Calculated properties

*BH₂ → *BH + *H over Pt(111)
functional: r2SCAN+rVV10//rev-vdW-DF2
remark: the same calculation in rev-vdW-DF2 missed its lab check; no saddle was found on the path
energy of the proposed path's top above the adsorbed reactant: 0.00 eV

reaction Rh(acac)(cod)* → Rh(cod)* + acac* on Rh(211) precovered with 11.2 B per nm², 1.78 nm² cell, acac: acetylacetonate, cod: 1,5-cyclooctadiene
functional: rev-vdW-DF2
remark: this method missed its lab check on clean surfaces' barriers
energy of the transition state relative to the gas-phase reactant: -2.65 eV

alpha-Al2O3 (R-3c), C on O's site next to C on O's site, charge +1, C1 symmetry
functional: DFT-r2SCAN
bond length C-C (at the defect): 1.328 Å
net spin moment: 1 μB

the reaction SiHBr3* → SiBr3* + H* on Mo/Si-terminated tetragonal MoSi2(110)
functional: r2SCAN+rVV10//rev-vdW-DF2
remark: the same calculation in rev-vdW-DF2 missed its lab check; it probably has a faster way to split; the saddle is mainly another motion than the bond's breaking
activation barrier from the adsorbed reactant: 0.25 eV
energy of the transition state relative to the gas-phase reactant: -2.06 eV

ordered Hf₀.₅Zr₀.₅O₂ (Pc), C replacing O, 2Hf+2Zr-coordinated O site (mean 2.19 Å), net spin polarization 1 μB in the +5 charge state and 0 μB in the +4 charge state
functional: HSE06 + one-dimensional multiphonon theory
remark: it has rearranged away from the named sites; one charge is never the lowest (negative U); an unsure charge correction; a lower structure may be missing; the host also self-traps holes; the repulsion is overstated; such values missed their lab check badly, and real capture can be far faster
direct multiphonon capture cross-section at 300 K (hole capture at charge +4): 7.1e-21 cm²
direct multiphonon capture cross-section at 150 K (hole capture at charge +4): 1.1e-22 cm²
direct multiphonon capture cross-section at 450 K (hole capture at charge +4): 4.8e-20 cm²
direct multiphonon capture coefficient at 300 K (hole capture at charge +4): 5.3e-14 cm³/s
activation energy of the capture cross-section near 300 K (hole capture at charge +4): 0.13 eV

ordered AlSb₀.₇₅As₀.₂₅ (P4̄3m), interstitial Ti atom, ordered alloy, under the most favorable growth conditions for the defect, Δμ_Ti = -1.17 eV relative to the elemental phase
functional: r2SCAN+rVV10 with HSE06 band edges
remark: a lower state may be missing; an unsure finite-size correction; not checked against measurements
formation energy with Fermi level at valence band top (charge +3): 0.93 eV

zinc-blende GaAs (F-43m), N migration by the interstitial mechanism, path: the lowest for long-range travel, charge -1
functional: DFT-HSE06
migration barrier: 1.72 eV

gaseous PdCl2(PMe3), name: dichloro(trimethylphosphine)palladium
functional: G0W0@ωB97X-D3(BJ)//ωB97X-D3(BJ)
remark: not checked against measurements
binding energy of occupied level 7 (counted from the highest, with levels of like energy grouped): 11.7 eV
binding energy of occupied level 8 (counted from the highest, with levels of like energy grouped): 12.1 eV
binding energy of occupied level 9 (counted from the highest, with levels of like energy grouped): 12.6 eV
binding energy of occupied level 10 (counted from the highest, with levels of like energy grouped): 13.0 eV
binding energy of occupied level 11 (counted from the highest, with levels of like energy grouped): 13.2 eV
binding energy of occupied level 12 (counted from the highest, with levels of like energy grouped): 13.4 eV

slab of Ge(110) whose top-layer atoms are each capped with one H, etch step (*Ge)(*GeH)2GeH + NH3(g) → (*GeH)2GeH(NH2) + *GeH (NH3 breaking the Ge-Ge back bond), computational cell spanning 1.36 nm² in the surface plane
functional: r2SCAN+rVV10
remark: its k-points omit Γ, so the gap may be too wide
highest occupied level of the slab (before the step, relative to vacuum): -4.97 eV
lowest unoccupied level of the slab (before the step, relative to vacuum): -2.84 eV

CdSe (F-43m), cleavage on the (111) plane, cut between atomic planes 2.65 Å apart, with Cd outermost on one side and Se on the other
functional: DFT-r2SCAN
remark: on a k-mesh that may miss the band edges
computed band gap (at a rigid opening of 1.4 Å): 0.00 eV
computed band gap (at a rigid opening of 1.9 Å): 0.00 eV
computed band gap (at a rigid opening of 2.6 Å): 0.00 eV
computed band gap (at a rigid opening of 3.6 Å): 0.00 eV

single Nb adatom at a close-packed step of Ta(110)
functional: transition-state theory on PBEsol
remark: the same calculation in r2SCAN+rVV10 missed its lab check on barriers
rate per path of hopping along the step's foot (25 °C): 24000 s⁻¹
rate per path of hopping along the step's foot (100 °C): 980000 s⁻¹
rate per path of hopping along the step's foot (250 °C): 6.7e+07 s⁻¹
rate per path of hopping along the step's foot (400 °C): 7e+08 s⁻¹

oxygen vacancy near the a-La₂O₃/a-HfO₂ interface, 0.5 Å into the amorphous HfO2 from interface 1, total charge 0, reaction: the O vacancy + H2 → 2 H on its cations
functional: HISS
remark: one path at one site in one model; may include a change elsewhere in the stack; a lower spin state wasn't relaxed; not checked against measurements
energy of the transition state relative to the neutral site alone and H2 in the gas: 1.84 eV

monoclinic HfO₂, complex formed by Al replacing Hf and Sn replacing Hf, lowest-energy configuration for each charge state
functional: DFT-HSE06
remark: not checked against measurements
relaxation volume (charge -3, Fermi level at the valence band top): 11.5 Å³
relaxation volume (charge -3, Fermi level at the conduction band bottom): 11.3 Å³
slope of the formation energy with tensile biaxial strain in the (001) plane (charge -3, Fermi level at the valence band top): -175 meV/%
slope of the formation energy with tensile strain under uniaxial stress along [100] (charge -3, Fermi level at the valence band top): -199 meV/%

rutile TiO₂, Cu replacing Ti, net magnetization 5 μB (q = +2), 4 μB (q = +1), metastable geometry for q = +1
functional: DFT-HSE06
remark: the same atoms are lower as another defect; depends on the cell's size
mass-weighted displacement ΔQ between the charge states (+2/+1): 3.41 amu^½ Å
largest displacement of an atom between the charge states (+2/+1): 0.22 Å

thermal atomic layer deposition of CoSi₂ on Co/Si-terminated CoSi₂(110) using Co(Me-amd)2 followed by SiH₃CH₃, doses: 10 Pa for 2 s then 100 Pa for 10 s, with 5 s purges, Me-amd: N,N'-dimethylacetamidinate
functional: a mean-field microkinetic model on optB88-vdW//rev-vdW-DF2 (worse than guessing on published processes)
remark: this model missed its lab check; the model has no sink for the precursor's carbon, so any that stays limits growth; no growth of CoSi2, with solid C favoured; that may be false, as this functional puts deposition too far uphill
net Co growth per cycle (100 °C): 0.00 atoms/nm²
net Si growth per cycle (100 °C): 0.00 atoms/nm²
net Co growth per cycle (200 °C): 0.00 atoms/nm²
net Si growth per cycle (200 °C): 0.00 atoms/nm²
net Co growth per cycle (300 °C): 0.021 atoms/nm²
net Si growth per cycle (300 °C): 0.042 atoms/nm²

hexagonal wurtzite CdS (P6₃mc) containing 5.5×10²⁰ In per cm³ on Cd sites, 2.78% of them, neutral dopant repeated periodically, cell clamped at the dopant-free r2SCAN+rVV10 lattice, SO coupling ignored
functional: LAK on r2SCAN geometries
remark: not checked against measurements
Fermi level above the conduction band edge (undoped host with as many electrons in jellium): 0.887 eV